First-principles data

1. Pb<sub>2</sub>CdS<sub>2</sub>Se (P-3m1), neutral Pb self-interstitial, pure-element reservoirs, 24-atom supercell: PBEsol (remark: doubtful) E<sub>form</sub> 2.72 eV
2. HgSe (I-4m2), neutral H at an interstitial site, (001) biaxial strain ε = -0.75%, 32-atom cell, Se-rich limit: PBEsol E<sub>form</sub> 0.84 eV
3. Zn<sub>6</sub>S<sub>5</sub>Se (P3m1), neutral vacancy on the Zn sublattice (site 1 of 6), pure-element reservoirs, 36-atom supercell: PET-OMat-S (machine-learned potential) E<sub>form</sub> 3.75 eV
4. Hf<sub>3</sub>NbN<sub>4</sub> (Pm-3m), neutral vacancy on the N sublattice (next to 4 Hf and 2 Nb), pure-element reservoirs, 32-atom supercell: RPBE (remark: doubtful: it includes the strain energy of another functional's geometry) E<sub>form</sub> 2.10 eV
5. GePb<sub>2</sub> (I-4m2), neutral antisite Ge on the Pb sublattice (next to 2 Ge and 2 Pb), lead-rich, 30 atoms/cell: PBEsol (remark: doubtful: it includes the strain energy of another functional's geometry) E<sub>form</sub> -0.89 eV
6. GeSi3C3Sn (P3m1), neutral Sn-on-Ge antisite, 32-atom cell, from the pure elements: LDA (remark: doubtful) E<sub>form</sub> 1.37 eV
7. LaPtSb (F-43m), neutral vacancy on the La sublattice, pure-element reservoirs, 24-atom supercell: SevenNet-0 (machine-learned potential) E<sub>form</sub> 4.15 eV
8. Y3Sc2InN6 (P2/m), neutral Sc vacancy, 24-atom cell, from the pure elements: LDA (remark: doubtful: it includes the strain energy of another functional's geometry) E<sub>form</sub> 9.57 eV
9. K<sub>5</sub>Cl<sub>3</sub>Br<sub>2</sub> (C2/m), neutral K self-interstitial, pure-element reservoirs, 30-atom supercell: PBE+D3(BJ) (remark: doubtful: it includes the strain energy of another functional's geometry) E<sub>form</sub> 1.99 eV
10. Na<sub>2</sub>SiO<sub>3</sub> (Cmc2<sub>1</sub>), neutral vacancy on the O sublattice (4-fold site), pure-element reservoirs, 36-atom supercell: PBEsol E<sub>form</sub> 5.80 eV
11. Al2PAs (R-3m), neutral Al-on-P antisite, 52-atom cell, from the pure elements: LDA (remark: doubtful: it includes the strain energy of another functional's geometry) E<sub>form</sub> 1.61 eV
12. HfZrC<sub>2</sub> (R-3m), neutral antisite Zr on the Hf sublattice, pure-element reservoirs, 28-atom supercell: PET-MAD-S 1.6 (machine-learned potential) E<sub>form</sub> 0.15 eV
13. Cd<sub>2</sub>SeTe (P1), neutral antisite Se on the Te sublattice (site 1 of 3), pure-element reservoirs, 24-atom supercell: MACE-MPA-0 (machine-learned potential) E<sub>form</sub> -0.25 eV
14. GaB<sub>3</sub>As<sub>3</sub>Sb (Pmm2), neutral vacancy on the B sublattice (site 2 of 3), pure-element reservoirs, 32-atom supercell: PBEsol E<sub>form</sub> 0.30 eV
15. NbWS<sub>2</sub>Te<sub>2</sub> (P-6m2), neutral vacancy on the S sublattice, pure-element reservoirs, 24-atom supercell: PBE+D3(BJ) E<sub>form</sub> 3.14 eV
16. Hf<sub>2</sub>ZrW<sub>3</sub>N<sub>6</sub> (P-6), neutral vacancy on the Hf sublattice (site 2 of 2), pure-element reservoirs, 36-atom supercell: PBE (remark: doubtful: it includes the strain energy of another functional's geometry) E<sub>form</sub> 4.01 eV
17. GeSi<sub>2</sub>N<sub>4</sub> (Cc), neutral antisite Si on the Ge sublattice, pure-element reservoirs, 28-atom supercell: PBE E<sub>form</sub> -2.45 eV
18. Ga4TeSeS2 (P3m1), neutral Ga-on-Te antisite, 32-atom cell, from the pure elements: MACE-MPA-0+D3(BJ) (machine-learned potential) E<sub>form</sub> 1.68 eV
19. WMoSe<sub>2</sub>Te<sub>2</sub> (P-6m2), neutral antisite Mo on the Te sublattice, pure-element reservoirs, 24-atom supercell: LDA (remark: doubtful: it includes the strain energy of another functional's geometry) E<sub>form</sub> 4.38 eV
20. MoTaS4 (P-6m2), neutral H interstitial, 24-atom cell, from the pure elements: vdW-DF-C09 (remark: doubtful: it includes the strain energy of another functional's geometry) E<sub>form</sub> 0.05 eV
21. Lu<sub>4</sub>AlNbO<sub>10</sub> (Cc), neutral vacancy on the O sublattice (site 4 of 10), pure-element reservoirs, 32-atom supercell: BLYP (remark: doubtful: it includes the strain energy of another functional's geometry) E<sub>form</sub> 6.21 eV
22. Ge<sub>2</sub>Si (C2/m), neutral vacancy on the Ge sublattice (site 3 of 4), silicon-rich, 36 atoms/cell: PET-OMat-S (machine-learned potential) E<sub>form</sub> 2.52 eV
23. Nb<sub>2</sub>VN<sub>3</sub> (Pmn2<sub>1</sub>), neutral vacancy on the N sublattice (next to 4 Nb and 2 V), pure-element reservoirs, 24-atom supercell: SevenNet-0+D3(BJ) (machine-learned potential) E<sub>form</sub> 2.92 eV
24. PtPd<sub>2</sub>NiSi<sub>4</sub> (Pm), neutral antisite Pd on the Pt sublattice (site 2 of 2), pure-element reservoirs, 32-atom supercell: PBEsol E<sub>form</sub> 0.25 eV
25. SnSi<sub>3</sub> (Cmcm), neutral F at an interstitial site, silicon-rich, 32 atoms/cell: r²SCAN E<sub>form</sub> -1.96 eV
26. NbWSe<sub>2</sub>Te<sub>2</sub> (P-6m2), neutral vacancy on the Se sublattice, pure-element reservoirs, 24-atom supercell: MACE-MPA-0 (machine-learned potential) (remark: doubtful: it includes the strain energy of another functional's geometry) E<sub>form</sub> 3.00 eV
27. Mg<sub>14</sub>AgSb (P-6m2), neutral antisite Sb on the Mg sublattice (next to 2 Ag and 10 Mg), pure-element reservoirs, 32-atom supercell: PBEsol E<sub>form</sub> -0.44 eV
28. monoclinic NiPO3 (C2/m), neutral vacancy on the O sublattice (site 2 of 2), 30-atom supercell, referenced to the pure elements: rev-vdW-DF2 (remark: not the ground state) E<sub>form</sub> 2.11 eV
29. GeSi<sub>7</sub> (P-43m), neutral Cu at an interstitial site, silicon-rich, 32 atoms/cell: SevenNet-l3i5 (machine-learned potential) E<sub>form</sub> 1.19 eV
30. Nb<sub>2</sub>CSn MAX phase, neutral antisite C on the Sn sublattice, pure-element reservoirs, 32-atom supercell: PBEsol E<sub>form</sub> 2.99 eV
31. Ga4Te3Se (P3m1), neutral Se-on-Ga antisite (site 4 of 4), under +2.25% of biaxial strain in the (0001) plane, 32-atom cell, from the pure elements: PBE+D4 (remark: doubtful: it includes the strain energy of another functional's geometry) E<sub>form</sub> 1.51 eV
32. CdBe<sub>4</sub>S<sub>3</sub>Se<sub>2</sub> (R3m), neutral O at an interstitial site, pure-element reservoirs, 40-atom supercell: PBEsol E<sub>form</sub> -0.34 eV